Simulation summary

Fe6AlGaSi4 in P6/mmm by DFT (LDA) => atomic volume 12.7 Å3/atom
Mg2Ni3In in P63/mmc by DFT-r2SCAN => atomic volume 14.9 Å3/atom
MoSSe in R3m by optB88-vdW => atomic volume 20.0 Å3/atom
Hf2SSe3 in P2_1/m by r2SCAN+D3(BJ) => atomic volume 24.6 Å3/atom
InCrS3 in Cmc2_1 by r2SCAN+rVV10 => atomic volume 20.6 Å3/atom
Li2CaAg2P2 in R-3m by DFT-PBEsol => atomic volume 16.8 Å3/atom
Y6P5As in C2/m by DFT-r2SCAN => atomic volume 23.2 Å3/atom
In3Ga3PAs5 in R3 by DFT-r2SCAN => atomic volume 25.1 Å3/atom
Rb2ZnAsH in P21/m by DFT-r2SCAN => atomic volume 28.6 Å3/atom
TiCu2 in Cmcm by SevenNet-l3i5 (machine-learned potential) => atomic volume 13.3 Å3/atom
spinel cadmium aluminum oxide by DFT-r2SCAN => atomic volume 10.5 Å3/atom
Mg2ZnHgSi4As8 in Pm by DFT-r2SCAN => atomic volume 23.4 Å3/atom